According to LC-ωPBE-D3(BJ)/SMD//B3LYP-D4, the reaction of F⁻(aq) with the low-k SiOCH model cluster Si(OSiH$_{3}$)$_{2}$(OH)-CH$_{3}$ that breaks the Si–C bond (3 additional explicit water molecules, 1 M etchant, associative mechanism) (remark: this method missed its lab check) has a ΔG of the reactant complex vs. separated reactants (25 °C) of 32.8 kJ/mol, a relative Gibbs energy of TS1 (Si-F formation, 25 °C, separated reactants taken as zero) of 68.2 kJ/mol, a Gibbs free energy of the intermediate (adduct) relative to the separated reactants at 25 °C of 55.9 kJ/mol, a ΔG(isolated reactants → transition state 2) for Si–C cleavage accompanied by H transfer at 25 °C of 184.7 kJ/mol and a G$_{rel}$ of the product complex (25 °C, reference: infinitely separated reactants) of -45.7 kJ/mol.
At the ωB97M-V/SMD//B3LYP-D4 level, the reaction of H$_{2}$O$_{2}$ with Al(OH)F(H$_{2}$O)–OAl(OH)$_{2}$(H$_{2}$O) (model compound for Al$_{2}$O$_{3}$) in water that cleaves the Al–O linkage but not the reagent's O–O bond (3 additional explicit water molecules, 1 M etchant, pathway in which the metal first binds the incoming group) (remark: this method missed its lab check; includes the metal's uptake of water; the metal may hold too few waters; forms with a further bridge, which can be much lower, were left out) shows a ΔG of the reactant complex vs. separated reactants (25 °C) of -4.5 kJ/mol, a relative Gibbs energy of TS1 (Al-O formation, 25 °C, separated reactants taken as zero) of 1.2 kJ/mol, a Gibbs energy change at 25 °C from the separated reactants to the first intermediate (bond uncleaved, metal bearing a new group other than water) of -14.2 kJ/mol, a free energy at 25 °C of the second activated complex (3 hydrogen transfers) relative to the sum of the individual reactant free energies of 11.3 kJ/mol, a ΔG of the second intermediate vs. separated reactants (bond intact, new ligand other than H2O on the metal, 25 °C) of -21.6 kJ/mol and a free energy of the third transition state (Al-O bond breaking) with respect to the isolated reactants at 25 °C of 24.2 kJ/mol.
At the PBE0-D3(BJ)/SMD//B3LYP-D4 level, the Si(SiH$_{3}$)(OH)$_{2}$-H + H$_{2}$O$_{2}$ reaction (aqueous Si-H oxidation, cluster model of Si) (3 additional explicit water molecules, 1 M etchant, stepwise oxidation) (remark: this method missed its lab check) shows a ΔG of the reactant complex vs. separated reactants (25 °C) of 15.3 kJ/mol, a Gibbs free energy of the intermediate (adduct) relative to the separated reactants at 25 °C of 70.1 kJ/mol, a relative Gibbs energy of TS2 at 25 °C (forming H-O, breaking Si-H and O-O, transferring H, separated reactants = 0) of 99.7 kJ/mol and a G$_{rel}$ of the product complex (25 °C, reference: infinitely separated reactants) of -434.7 kJ/mol.
At the ωB97M-V/C-PCM//B3LYP-D4 level, the aqueous cleavage of the Si-P bond of SiH2(OH)-PH2 (a cluster model of phosphorus-doped silicon) by HF2⁻ (3 additional explicit water molecules, 1 M etchant, associative mechanism) (remark: this method missed its lab check) shows a ΔG of the reactant complex vs. separated reactants (25 °C) of 21.6 kJ/mol, a Gibbs free energy of the intermediate (adduct) relative to the separated reactants at 25 °C of 25.5 kJ/mol, a Gibbs free energy ΔG at 25 °C of the second transition state, in which the Si–P bond breaks and H is transferred, referenced to infinitely separated reactants of 33.3 kJ/mol and a G$_{rel}$ of the product complex (25 °C, reference: infinitely separated reactants) of -84.5 kJ/mol.
According to ωB97M-V/C-PCM//B3LYP-D4, Si–Ge bond oxidation in Si(GeH$_{3}$)$_{2}$(OH)-GeH$_{3}$ (SiGe model cluster) by aqueous HO$_{2}$⁻ (3 additional explicit water molecules, 1 M etchant, stepwise oxidation) (remark: this method missed its lab check) has a ΔG of the reactant complex vs. separated reactants (25 °C) of -20.5 kJ/mol, a relative Gibbs energy of TS1 (Si-O formation, 25 °C, separated reactants taken as zero) of 13.5 kJ/mol, a Gibbs free energy of the intermediate (adduct) relative to the separated reactants at 25 °C of -18.6 kJ/mol, a G$_{rel}$ of TS2 (Ge–O formation, Si–Ge and O–O scission, H-transfer, 25 °C, zero at isolated reactants) of 1.9 kJ/mol and a G$_{rel}$ of the product complex (25 °C, reference: infinitely separated reactants) of -453.6 kJ/mol.
According to LC-ωPBE-D3(BJ)/SMD//B3LYP-D4, hydrolytic Si–N scission by liquid H2O in a Si(NH$_{2}$)$_{2}$F-NHSiH$_{3}$ cluster representing silicon nitride (pure water, 3 explicit water molecules added, via the associative pathway) (remark: this method missed its lab check) has a ΔG of the reactant complex vs. separated reactants (25 °C) of 18.1 kJ/mol, a relative Gibbs energy of TS1 (Si-O formation, 25 °C, separated reactants taken as zero) of 44.0 kJ/mol, a G$_{rel}$ of the 1st intermediate (adduct, T = 25 °C, referenced to separated reactants) of 40.1 kJ/mol, a free energy at 25 °C of the second activated complex (3 hydrogen transfers) relative to the sum of the individual reactant free energies of 58.6 kJ/mol, a ΔG of the second intermediate vs. separated reactants (adduct, 25 °C) of -27.1 kJ/mol and a Gibbs free energy of TS3 (H transfer) relative to the separated reactants at 25 °C of 23.0 kJ/mol.
At the r2SCAN-D4/SMD//B3LYP-D4 level, the aqueous oxidation of the Si-H bond of Si(OSiH3)(SiH3)(OH)-H (a cluster model of silicon with oxygen) by HO2⁻ (3 further explicit waters, etchant at 1 mol/L, multistep oxidation) (remark: this method missed its lab check) shows a ΔG of the reactant complex vs. separated reactants (25 °C) of -20.9 kJ/mol, a relative Gibbs energy of TS1 (Si-O formation, 25 °C, separated reactants taken as zero) of 16.3 kJ/mol, a Gibbs free energy of the intermediate (adduct) relative to the separated reactants at 25 °C of -9.0 kJ/mol, a ΔG‡ of TS2 measured from the separated reactants at 25 °C (H–O formation with Si–H and O–O scission) of -6.5 kJ/mol and a G$_{rel}$ of the product complex (25 °C, reference: infinitely separated reactants) of -466.0 kJ/mol.
At the ωB97M-V/SMD//B3LYP-D4 level, the aqueous cleavage of the Ge-Ge bond of GeH2(GeH3)-GeH3 (a cluster model of germanium) by water (helped by F⁻) (3 additional explicit water molecules, 1 M etchant, direct pathway without adduct formation) (remark: this method missed its lab check) shows a ΔG of the reactant complex vs. separated reactants (25 °C) of 25.5 kJ/mol, a ΔG(INT) relative to isolated reactants (bond cleaved, new group on central atom, T = 25 °C) of 144.0 kJ/mol, a free energy at 25 °C of the second activated complex (2 hydrogen transfers) relative to the sum of the individual reactant free energies of 150.9 kJ/mol and a G$_{rel}$ of the product complex (25 °C, reference: infinitely separated reactants) of 47.7 kJ/mol.
According to ωB97M-V/C-PCM//B3LYP-D4, the aqueous cleavage of the Si-O bond of Si(OSiH3)(OH)2-OH (a cluster model of SiO2) by HF with H3O⁺ (3 further explicit waters, etchant at 1 mol/L, its parts already together, associative path) (remark: this method missed its lab check) has a ΔG of the reactant complex vs. separated reactants (25 °C) of 27.0 kJ/mol, a first transition-state Gibbs energy referenced to infinitely separated reactants (silicon–fluorine bond formation and 3 hydrogen transfers, 25 °C) of 72.3 kJ/mol, a Gibbs free energy of the intermediate (adduct) relative to the separated reactants at 25 °C of 17.8 kJ/mol, a ΔG‡(TS2) with respect to the separated reactants for Si–O bond scission at 25 °C of 22.7 kJ/mol and a G$_{rel}$ of the product complex (25 °C, reference: infinitely separated reactants) of -10.9 kJ/mol.
At the ωB97M-V/SMD//B3LYP-D4 level, the rupture of the silicon–silicon bond in a Si(OH)$_{3}$-SiH$_{3}$ cluster representing silicon by HF together with H$_{3}$O⁺ in aqueous medium (associative mechanism, 3 additional explicit waters, preformed etchant complex at 1 mol/L) (remark: this method missed its lab check) shows a ΔG of the reactant complex vs. separated reactants (25 °C) of 26.4 kJ/mol, a Gibbs free energy of the first transition state (Si-F bond formation and H transfer) relative to the separated reactants at 25 °C of 58.2 kJ/mol, a Gibbs free energy of the intermediate (adduct) relative to the separated reactants at 25 °C of 55.1 kJ/mol, a TS2 free energy relative to the sum of the isolated reactants (Si-Si breaking, transfer of 2 H, T = 25 °C) of 94.3 kJ/mol and a G$_{rel}$ of the product complex (25 °C, reference: infinitely separated reactants) of -113.3 kJ/mol.
At the ωB97M-V/C-PCM//B3LYP-D4 level, water-induced Si–O bond rupture in the HSQ model compound SiH$_{2}$(OH)–OSiH$_{3}$ in aqueous media (pure water, 3 explicit water molecules added, via the associative pathway) (remark: this method missed its lab check) shows a ΔG of the reactant complex vs. separated reactants (25 °C) of 18.9 kJ/mol, a Gibbs free energy of the intermediate (adduct) relative to the separated reactants at 25 °C of 91.3 kJ/mol and a G$_{rel}$ of the product complex (25 °C, reference: infinitely separated reactants) of 27.8 kJ/mol.
According to ωB97M-V/SMD//B3LYP-D4, Ge–Si bond oxidation in Ge(SiH$_{3}$)(OH)$_{2}$-SiH$_{3}$ (SiGe model cluster) by aqueous HO$_{2}$⁻ (oxidation via a stepwise pathway, no additional explicit solvent water, etchant at 1 M) (remark: this method missed its lab check; with so few waters the separated reactants lie too high, so the etchant seems too reactive) has a ΔG of the reactant complex vs. separated reactants (25 °C) of -0.6 kJ/mol, a relative Gibbs energy of TS1 (Si-O formation, 25 °C, separated reactants taken as zero) of 3.0 kJ/mol, a ΔG(IM1) vs. separated reactants (bond intact, 25 °C) of -40.0 kJ/mol, a Gibbs free energy of the second intermediate (bond cleaved, nothing in its place) relative to the separated reactants at 25 °C of -47.4 kJ/mol, a Gibbs energy of the third transition state relative to the separated reactants (Ge-O forms and O-O breaks, 25 °C) of -10.5 kJ/mol and a G$_{rel}$ of the product complex (25 °C, reference: infinitely separated reactants) of -484.3 kJ/mol.
At the r2SCAN-D4/SMD//B3LYP-D4 level, Ta–O bond cleavage in TaO(OH)$_{2}$-OTaO(OH)$_{2}$ (a cluster model of Ta$_{2}$O$_{5}$) by NH$_{3}$ in aqueous solution (3 additional explicit water molecules, 1 M etchant, pathway in which the metal first binds the incoming group) (remark: this method missed its lab check; includes the metal's uptake of water; the metal may hold too few waters; forms with a further bridge, which can be much lower, were left out) shows a ΔG of the reactant complex vs. separated reactants (25 °C) of -82.3 kJ/mol, a relative Gibbs energy of TS1 (Ta-N formation, 25 °C, separated reactants taken as zero) of -21.7 kJ/mol, a Gibbs free energy change from the separated reactants to the bond-intact intermediate bearing a new non-water ligand on the metal center at 25 °C of -82.9 kJ/mol, a ΔG‡(TS2) with respect to the separated reactants for Ta–O bond scission at 25 °C of -14.6 kJ/mol and a G$_{rel}$ of the product complex (25 °C, reference: infinitely separated reactants) of -49.5 kJ/mol.
According to LC-ωPBE-D3(BJ)/SMD//B3LYP-D4, the aqueous-phase scission of the Si-O linkage by H$_{2}$PO$_{4}$⁻ in the Si(OSiH$_{3}$)$_{2}$(CH$_{3}$)-OSiH$_{3}$ cluster representing an organosilicate low-κ dielectric (3 additional explicit water molecules, 1 M etchant, associative mechanism) (remark: this method missed its lab check) has a ΔG of the reactant complex vs. separated reactants (25 °C) of 23.6 kJ/mol, a relative Gibbs energy of TS1 (Si-O formation, 25 °C, separated reactants taken as zero) of 62.3 kJ/mol, a Gibbs free energy of the intermediate (adduct) relative to the separated reactants at 25 °C of 55.3 kJ/mol, a Gibbs free energy ΔG at 25 °C of the second transition state, in which the Si–O bond breaks and H is transferred, referenced to infinitely separated reactants of 74.3 kJ/mol and a G$_{rel}$ of the product complex (25 °C, reference: infinitely separated reactants) of 16.5 kJ/mol.
At the r2SCAN-D4/SMD//B3LYP-D4 level, the aqueous-phase scission of the Si-O linkage by HF$_{2}$⁻ in the Si(CH$_{3}$)$_{2}$(OH)-OSiH$_{3}$ cluster representing an organosilicate low-κ dielectric (3 additional explicit water molecules, 1 M etchant, associative mechanism) (remark: this method missed its lab check) shows a ΔG of the reactant complex vs. separated reactants (25 °C) of 14.2 kJ/mol, a relative Gibbs energy of TS1 (Si-F formation, 25 °C, separated reactants taken as zero) of 67.4 kJ/mol, a Gibbs free energy of the intermediate (adduct) relative to the separated reactants at 25 °C of 59.0 kJ/mol, a Gibbs free energy ΔG at 25 °C of the second transition state, in which the Si–O bond breaks and H is transferred, referenced to infinitely separated reactants of 58.6 kJ/mol and a G$_{rel}$ of the product complex (25 °C, reference: infinitely separated reactants) of 11.5 kJ/mol.
According to ωB97M-V/SMD//B3LYP-D4, the aqueous cleavage of the Si-O bond of Si(OH)2-O in the ring Si(OH)2O(Si(OH)2O) (a cluster model of strained SiO2) by water (pure water, 3 explicit water molecules added, via the associative pathway) (remark: this method missed its lab check) has a ΔG of the reactant complex vs. separated reactants (25 °C) of -4.1 kJ/mol, a relative Gibbs energy of TS1 (Si-O formation, 25 °C, separated reactants taken as zero) of 11.0 kJ/mol, a G$_{rel}$ of the 1st intermediate (adduct, T = 25 °C, referenced to separated reactants) of 5.4 kJ/mol, a ΔG of the second intermediate vs. separated reactants (adduct, 25 °C) of 12.6 kJ/mol and a G$_{rel}$ of the product complex (25 °C, reference: infinitely separated reactants) of -82.7 kJ/mol.
At the PBE0-D3(BJ)/SMD//B3LYP-D4 level, Ge-O bond breaking by HF$_{2}$⁻(aq) in GeO$_{2}$ modeled as a GeCl(OH)$_{2}$-OGeH$_{3}$ cluster (3 additional explicit water molecules, 1 M etchant, associative mechanism) (remark: this method missed its lab check) shows a ΔG of the reactant complex vs. separated reactants (25 °C) of 6.6 kJ/mol, a relative Gibbs energy of TS1 (Ge-F formation, 25 °C, separated reactants taken as zero) of 29.9 kJ/mol, a G$_{rel}$ of the 1st intermediate (adduct, T = 25 °C, referenced to separated reactants) of 0.8 kJ/mol, a Gibbs free energy of the second transition state (H transfer) relative to the separated reactants at 25 °C of 24.6 kJ/mol, a ΔG of the second intermediate vs. separated reactants (adduct, 25 °C) of 21.9 kJ/mol and a free energy of the third transition state (Ge-O bond breaking) with respect to the isolated reactants at 25 °C of 31.4 kJ/mol.
At the ωB97M-V/C-PCM//B3LYP-D4 level, the cleavage of the Ti–O bond by aqueous F⁻ in the Ti(OH)$_{2}$F-OTi(OH)$_{3}$ cluster model of TiO$_{2}$ (3 additional explicit water molecules, 1 M etchant, pathway in which the metal first binds the incoming group) (remark: this method missed its lab check; includes the metal's uptake of water; the metal may hold too few waters; forms with a further bridge, which can be much lower, were left out) shows a ΔG of the reactant complex vs. separated reactants (25 °C) of -19.7 kJ/mol, a relative Gibbs energy of TS1 (Ti-F formation, 25 °C, separated reactants taken as zero) of 1.7 kJ/mol, a Gibbs energy change at 25 °C from the separated reactants to the first intermediate (bond uncleaved, metal bearing a new group other than water) of -51.2 kJ/mol, a Gibbs free energy of the second transition state (H transfer) relative to the separated reactants at 25 °C of -3.4 kJ/mol, a ΔG of the second intermediate vs. separated reactants (bond intact, new ligand other than H2O on the metal, 25 °C) of -22.7 kJ/mol and a free energy of the third transition state (Ti-O bond breaking) with respect to the isolated reactants at 25 °C of -5.4 kJ/mol.
According to ωB97M-V/SMD//B3LYP-D4, Ge-O bond breaking by HF$_{2}$⁻(aq) in GeO$_{2}$ modeled as a GeCl$_{3}$-OGeH$_{3}$ cluster (3 additional explicit water molecules, 1 M etchant, associative mechanism) (remark: this method missed its lab check) has a ΔG of the reactant complex vs. separated reactants (25 °C) of 31.0 kJ/mol, a G$_{rel}$ of the 1st intermediate (adduct, T = 25 °C, referenced to separated reactants) of 0.4 kJ/mol, a free energy of the Ge–O bond-forming/H-transfer transition state TS2 at 25 °C relative to the reactants at infinite separation of 17.1 kJ/mol, a ΔG of the second intermediate vs. separated reactants (adduct, 25 °C) of -5.6 kJ/mol, a free energy at 25 °C of the third activated complex (2 hydrogen transfers) with the separated reactants taken as zero of 4.5 kJ/mol and a ΔG(INT3, adduct) vs. separated reactants at 25 °C of -5.7 kJ/mol.
At the PBE0-D3(BJ)/SMD//B3LYP-D4 level, the breaking of the Si-N bond of the SiN_x model cluster Si(NHSiH$_{3}$)$_{3}$-NH$_{2}$ by the H$_{3}$PO$_{4}$/H$_{3}$O⁺ pair in water (associative mechanism, 3 additional explicit waters, preformed etchant complex at 1 mol/L) (remark: this method missed its lab check) shows a ΔG of the reactant complex vs. separated reactants (25 °C) of -25.4 kJ/mol, a G$_{rel}$ of the 1st intermediate (adduct, T = 25 °C, referenced to separated reactants) of -31.3 kJ/mol, a Gibbs free energy of the second transition state (H transfer) relative to the separated reactants at 25 °C of -35.1 kJ/mol, a ΔG of the second intermediate vs. separated reactants (adduct, 25 °C) of -54.4 kJ/mol, a free energy of the third transition state (Si-N bond breaking) with respect to the isolated reactants at 25 °C of -36.8 kJ/mol and a G$_{rel}$ of the product complex (25 °C, reference: infinitely separated reactants) of -97.7 kJ/mol.
According to PBE0-D3(BJ)/SMD//B3LYP-D4, Ge-Si bond breaking by HF$_{2}$⁻(aq) in SiGe modeled as a GeH(SiH$_{3}$)F-SiH$_{3}$ cluster (3 additional explicit water molecules, 1 M etchant, associative mechanism) (remark: this method missed its lab check) has a ΔG of the reactant complex vs. separated reactants (25 °C) of 26.3 kJ/mol, a relative Gibbs energy of TS1 (Ge-F formation, 25 °C, separated reactants taken as zero) of 44.5 kJ/mol, a G$_{rel}$ of the 1st intermediate (adduct, T = 25 °C, referenced to separated reactants) of 24.6 kJ/mol, a free energy of intermediate 2, with the bond cleaved and a new group on the centre, relative to the isolated reactants at 25 °C of 142.0 kJ/mol, a relative Gibbs energy of transition state 3 (Ge-F formation and 2 H transfers, separated reactants = 0, 25 °C) of 146.3 kJ/mol and a G$_{rel}$ of the product complex (25 °C, reference: infinitely separated reactants) of 5.9 kJ/mol.
At the PBE0-D3(BJ)/SMD//B3LYP-D4 level, the aqueous cleavage of the In-O bond of In(OH)2(H2O)-OSn(OH)3 (a cluster model of an oxide of In, Ga, Zn or Sn, such as IGZO or ITO) by HCl (3 further explicit waters, etchant at 1 mol/L, its parts already together, a path on which the metal first binds the new group) (remark: this method missed its lab check; includes the metal's uptake of water; the metal may hold too few waters; forms with a further bridge, which can be much lower, were left out) shows a ΔG of the reactant complex vs. separated reactants (25 °C) of -109.7 kJ/mol, a relative Gibbs energy of TS1 (In-Cl formation, 25 °C, separated reactants taken as zero) of -79.9 kJ/mol, a Gibbs free energy change from the separated reactants to the bond-intact intermediate bearing a new non-water ligand on the metal center at 25 °C of -132.1 kJ/mol, a ΔG‡(TS2) with respect to the separated reactants for In–O bond scission at 25 °C of -92.8 kJ/mol and a G$_{rel}$ of the product complex (25 °C, reference: infinitely separated reactants) of -99.6 kJ/mol.
According to LC-ωPBE-D3(BJ)/SMD//B3LYP-D4, the aqueous cleavage of the As-O bond of As(OH)2-OAs(OH)2 (a cluster model of the native oxide of a III-V compound of As) by HF with H3O⁺ (3 further explicit waters, etchant at 1 mol/L, its parts already together, direct path with no adduct) (remark: this method missed its lab check) has a ΔG of the reactant complex vs. separated reactants (25 °C) of 17.9 kJ/mol, a free-energy barrier from the separated reactants at 25 °C for forming As–F and breaking As–O with 2 H transfers of 58.1 kJ/mol and a G$_{rel}$ of the product complex (25 °C, reference: infinitely separated reactants) of 6.6 kJ/mol.
According to PBE0-D3(BJ)/SMD//B3LYP-D4, Ti-O bond breaking by OH⁻(aq) in TiO$_{2}$ modeled as a TiF$_{3}$-OTi(OH)$_{3}$ cluster (explicit solvation by 3 extra waters, 1 molar etchant, hydrolytic mechanism) (remark: this method missed its lab check; includes the metal's uptake of water; the metal may hold too few waters; forms with a further bridge, which can be much lower, were left out) has a ΔG of the reactant complex vs. separated reactants (25 °C) of -80.6 kJ/mol, a ΔG(separated reactants → TS) at 25 °C for Ti–O rupture of -39.2 kJ/mol and a G$_{rel}$ of the product complex (25 °C, reference: infinitely separated reactants) of -62.6 kJ/mol.